According to optPBE-vdW, AgIn3As2S2 in P-4m2 has a bulk modulus B of 48 GPa.
At the DFT (r2SCAN) level, HfZrCB in P4/mmm shows a bulk modulus B of 202 GPa.